Simulation summary

Experimentally, PdAl (Pm-3m) has a density of 7.812 g/cm³ (cubic, phase stable above 1128 K, X-ray). With r²SCAN, we obtain for B2 PdAl [Pm3̄m] a density ρ of 7.80 g cm⁻³, a decomposition energy (negative if stable) of 35 meV per atom, a cohesive energy per atom of 4.74 eV/atom and a density of states at the Fermi level of 0.30 per eV per atom.
With r2SCAN+rVV10, we obtain for Li₂SrO₂ [P3̄m1] a calculated E_gap of 4.77 eV.
Calculations on SrZrVGeO [P4/nmm] with r²SCAN yield a modulus of rigidity of 70 GPa and an E of 174 GPa.
With r²SCAN, we obtain for Ta₃Se₄ [P6₃/m] a calculated E_gap of 0.00 eV.
Calculations on ThMg₂ [Fd3̄m] with r²SCAN yield a bulk modulus B of 51 GPa.
With r²SCAN, we obtain for the (112̄0) face of LaCd₁₂Zn₃NTe₁₅ [R3m] a surface energy of 0.27 J m⁻².
With HSE06, we obtain for thallium(I) oxalate (Tl₂C₂O₄) [Pbam] a calculated E_gap of 3.40 eV.
Calculations on BaGa₂Te₄ [I422] with G0W0 with spin-orbit coupling yield a calculated E_gap of 1.28 eV.